Calculated properties

In experiments on bulk Al2Cu (Al2Cu type, I4/mcm), the band gap is 0 eV (a metal, no gap). At the PBEsol level, a (101)-oriented θ-Al2Cu surface (3.7 Å thick film) shows a calculated band gap of 0.00 eV.

At the HSE06+D3(BJ) level, a two-dimensional crystal of Al2SeS (space group R3m) (layer count 1) shows an electron affinity of 3.74 eV.

According to PBEsol, a neutral silicon vacancy (site 3 of 5) in SiGe (space group Imm2) (30-atom supercell) has a mean outward shift of the defect site's first shell of neighbours of -0.227 Å and a largest shift of a host atom of 0.244 Å.

At the PBE level, the (010) surface of CoNiB2 (space group Pmc21) (7.8 Å film) shows a surface energy of 2.28 J/m².

According to PET-OMAD-S+D3(BJ) (machine-learned potential), a (110)-oriented tetragonal AgGaS2 surface (10.0 Å thick film) has a surface energy of 0.68 J/m².

At the SCAN level, a neutral Li interstitial in wurtzite MgTe (space group P63mc) (36-atom cell, Te-rich) (remark: doubtful: it includes the strain energy of another functional's geometry) shows a defect formation energy of 0.96 eV.

At the PBEsol level, a neutral S vacancy in Zn2SSe (space group R3m) (28-atom cell) shows a calculated widest gap near the Fermi level of 1.672 eV and a calculated gap between filled and empty levels of 1.672 eV.

At the PBE+D3(BJ) level, AgInSn (space group Cm) (remark: doubtful: it includes the strain energy of another functional's geometry) shows an energy of formation of 0.04 eV per atom.

According to PBEsol+SOC, the (001) surface of Re2SiGe (space group P21) (9.7 Å film) has a calculated band gap of 0.00 eV.

At the PBEsol level, copper cadmium tin oxide (Cu2CdSnO4) (space group C2/m) shows a volume of 13.9 Å³ per atom.

According to vdW-DF, sodium at the calcium position (next to 1 Ca, 12 Mg and 3 Sr) in intermetallic SrCa3Mg8 (space group P3m1) (site fraction 1/9) has a density of states within about 0.4 eV of the Fermi level of 0.678 states/eV per atom.

According to PBE, In4BrCl3 (space group Cm) has an energy of formation of -0.83 eV per atom.

According to PET-OMat-S (machine-learned potential), Pd3PtS4 (space group Fmmm) has an energy of formation of -0.41 eV per atom.

According to PBE+D3(BJ), a two-dimensional crystal of titanium tin selenide (TiSn3Se8) (space group P2/m) (number of layers: 2) has a calculated band gap of 0.16 eV.

According to MACE-MPA-0 (machine-learned potential), a sheet of GaS has a highest zone-centre vibration of the computed cell of 322.5 cm⁻¹.

At the PBEsol level, In substituting for Mg (next to 1 Se and 3 Te) in CdMg3SeTe3 (space group Pmm2) (1 in 12) (remark: doubtful: the moment doesn't fit the electron count, so bands are partly filled on this k-mesh) shows a net spin moment of the cell of 0.501 μB and a largest spin moment on one atom of 0.111 μB.

According to PBE, mercury at the gallium position in intermetallic TiCu6Ga (space group P4/mmm) (site fraction 1/4) has a lattice constant a of 3.780 Å, a lattice constant c of 7.332 Å, a mean distance from the doped site to its 12 nearest neighbours of 2.702 Å and a change in volume per atom of 1.530 %.

At the PBEsol level, NaLiCl2 (space group P4/mmm) shows a volume of 19.3 Å³ per atom.

At the PBEsol level, barium zirconium titanium oxide (Ba3ZrTi2O9) (space group P-3m1) shows a lattice constant a of 5.726 Å and a lattice constant c of 7.021 Å.

According to PBEsol, In6P3As2Sb (space group P-4m2) has a lattice constant a of 4.284 Å and a lattice constant c of 18.16 Å.

According to PET-OMat-S (machine-learned potential), intermetallic Ni3Sn2Bi2 (space group C2/m) has a shear modulus (Hill average) of 30.99 GPa and a Young's modulus (Hill average) of 83.04 GPa.

At the r²SCAN level, a (10-11) film of TiO (about 7 Å thick) shows a density of states within about 0.2 eV of the Fermi level of 0.434 states/eV per atom.

At the RPBE level, ZnCdTe2 (space group P-4m2) shows a volume of 34.2 Å³ per atom.

At the PBEsol level, lead germanide (PbGe3) (space group P3m1) shows a lattice constant a of 4.218 Å, a lattice constant c of 14.02 Å, a density of 6.535 g/cm³, a mean distance to the nearest neighbour of 2.552 Å and a shortest distance between two atoms of 2.461 Å.